r2SCAN meta-GGA predicts that InAlPSb (R3m) (+2% biaxial strain in the (0001) plane) has a theoretical band-gap energy of 0.37 eV.
rev-vdW-DF2 gives delta-tungsten mononitride (remark: without LO-TO splitting) a highest Γ-point phonon frequency of 471 cm^-1.